When the band of the rock of NH2 bonded to Si (3 modes per cell) at the reacting site before the step N-H* + SiMe3(NMe2) → N-SiMe3* + HNMe2 on (2×1)-reconstructed Si(100) surface with each dimer capped by one NH<sub>2</sub> and one H and all NH<sub>2</sub> on the same side of the row (cell covering 1.2 square nanometres) is calculated with r2SCAN+rVV10 (remark: not checked against measurements; this method's intensities are noisy on Si and Ge, and weak ones by twofold or more), the per-cell infrared absorption intensity for light polarized normal to the surface is 0.1 km/mol.
When the band of the Si-O stretch of O bonded to two Si (mixed with the O-Si stretch of SiH3 bonded to O; one mode per cell) at the reacting site before the step O-SiH3* + H2O → O-SiH2(OH)* + H2 (earlier: SiH3(NiPr2) binds at O-H and loses NiPr2 as HNiPr2) on SiO<sub>2</sub>(101) (α-cristobalite, 4.9 single silanols/nm²) (cell covering 1.6 square nanometres) is calculated with rev-vdW-DF2 (remark: not checked against measurements), the per-cell infrared absorption intensity for light polarized normal to the surface is 220 km/mol.